Calculated properties

- ordered ZnSe$_{0.25}$S$_{0.75}$ (P-43m), Pd$_{i}$, an ordered alloy: hybrid DFT (HSE06) closest palladium–sulfur distance, charge state +2 2.63 Å, closest palladium–zinc distance, charge state +1 2.59 Å, closest palladium–sulfur distance, charge state 0 2.45 Å